DFT results

| formula | space group | method | volume [Å³ per atom] |
|---|---|---|---|
| trigonal TaZr₂Se₆ | P-3m1, trigonal | LDA | 22.6 |
| Sn2CSi | P-6m2 | r2SCAN+SOC | 21.5 |